Calculated properties

1. clean TiN(100), WF6 adsorbed on a full inhibitor layer of bis(dimethylamino)dimethylsilane (bound by SiMe2(NMe2)2 → SiC4H12N* + C2H6N*; 1.1 per nm²), cell footprint 1.78 nm², gas pressure set to 10 Pa: transition-state theory on optB88-vdW//r²SCAN+rVV10 (remark: not checked against measurements; with estimated vibrations) log10 of the equilibrium fractional coverage by the intact molecule, ignoring reactions (400 °C) 0.0
2. (2×1)-reconstructed Si(100) surface with one H per dimer atom, to which 1.7 HCl per nm² are then added, recoil ejection of SiH2 from the surface, recoil group: whole SiH2, direction: outward normal, Si-Si bonds to surface: 2, depth of group's Si below highest atom: 1.82 Å, cell: 1.18 nm², temperature: 0 K: r²SCAN+rVV10 on r²SCAN geometries (remark: the same calculation in r2SCAN missed its lab check on differences between elements' cohesive energies) frozen-atom removal energy (to take neutral SiH2 far away with every atom frozen) 5.32 eV
3. amorphous Ga-Zn-O with Ga:Zn = 1:2, O atom (bonded to 2 Ga and 2 Zn at 1.87 to 2.17 Å), defect-free quenched configuration #2: LAK on r²SCAN geometries (remark: such values missed their lab check; a learned potential made the glass) quadrupole coupling C_Q of ¹⁷O -2.47 MHz
4. hcp ruthenium (10-10) surface with 7.6 nitrogen atoms per square nanometer, deposited at random sites and annealed, mean of 2 samples, cut with its top layer 0.78 Å above the next, 92 Å² surface cell: PBEsol + Boltzmann transport (remark: the same calculation in r2SCAN missed its lab check) diffuseness 1 - p of electron scattering (share of drift momentum lost, 0 if specular) 0.740, added resistivity times thickness per surface of a thick film (averaged over current directions) 5.02 μΩ cm nm, added resistivity times thickness per surface of a thick film (current along [1-210]) 6.60 μΩ cm nm, added resistivity times thickness per surface of a thick film (current along [0001]) 3.43 μΩ cm nm
5. Nd-doped monoclinic ZrO2 (P21/c) with Nd on 12.5% of cation sites and charge-compensating vacancies on 3.12% of O sites, fully relaxed, single Zr28Nd4O62 SQS: HSE06 hybrid DFT mean static permittivity (at fixed strain) 20.0, lowest principal static permittivity (at fixed strain) 17.3, middle principal static permittivity (at fixed strain) 20.4, highest principal static permittivity (at fixed strain) 22.1
6. gas-phase reaction SiCl2(CH3)2 → SiCl2CH3 + CH3: r²SCAN+rVV10//PBE0-D3(BJ) (remark: not checked against measurements) reaction enthalpy at 298 K 360.9 kJ/mol
7. reactant complex (RC) for the abstraction AlH(CH3)2(g) + CH3(g) → AlH(CH2)(CH3)(g) + CH4(g), spin-1/2 state: PBE0-D3(BJ)//ωB97X-D3(BJ) (remark: not checked against measurements) enthalpy at 298 K relative to the separated reactants -29.2 kJ/mol
8. alpha-quartz SiO2 (space group P3221, no. 154), complex formed by substitutional magnesium on the silicon site and substitutional nitrogen on the oxygen site (Mg_Si–N_O), charge +2, spin 1/2, about C1 symmetry, nucleus: N with 2 O at 1.31 to 1.47 Å, part of the defect and with the most spin: PBEsol on HSE06 geometries isotropic ¹⁴N hyperfine coupling a 22.5 MHz, axial ¹⁴N hyperfine coupling b (A∥ = a + 2b) 42.8 MHz, quadrupole coupling eQVzz/h of ¹⁴N 5.33 MHz, net spin on the atom (in its Voronoi cell) 0.722 electrons
9. w-ZnO:Be with Be at 25% of cation sites, no applied stress, one SQS realization with cell contents Zn36Be12O48, uniformly poled (one domain): r²SCAN+rVV10 (remark: functionals disagree widely) clamped-ion piezoelectric constant e33 -0.65 C/m², internal-strain part of the piezoelectric constant e33 1.78 C/m²
10. indium gallium zinc oxide InGaZnO4 (space group P2/m, no. 10), complex formed by substitutional aluminum on the gallium site and a vacant gallium site (Al_Ga–Va_Ga), Ga and Zn ordered in rows, charge -2, spin 1/2, about Cs symmetry, nucleus: O with 1 Al at 1.83 Å and 2 Zn at 2.08 Å, with the most spin: HSE06 hybrid DFT isotropic ¹⁷O hyperfine coupling a -58.0 MHz, axial ¹⁷O hyperfine coupling b (A∥ = a + 2b) -119 MHz, quadrupole coupling eQVzz/h of ¹⁷O -11.8 MHz, field-gradient asymmetry η 0.07, net spin on the atom (in its Voronoi cell) 0.784 electrons, net s spin on the atom (in its PAW sphere) 0.013 electrons
11. gas-phase dissociative ionization e⁻ + MoCp2H2 → MoCpH2 + Cp⁺ + 2 e⁻: B2GP-PLYP-D3(BJ)//ωB97X-D3(BJ) (remark: not checked against measurements) thermochemical threshold energy at 0 K 13.66 eV
12. F-covered Cu(110) at a coverage of 22.3 F atoms/nm², starting from the clean surface, reaction HF(g) → F(surface) + 1/2 H2(g), A = 0.72 nm² per surface cell: rev-vdW-DF2//r²SCAN+rVV10 (remark: r2SCAN+rVV10 missed its lab check; a rebuilt layer, which a real surface needn't reach) mean reaction energy (from zero up to this coverage) 0.15 eV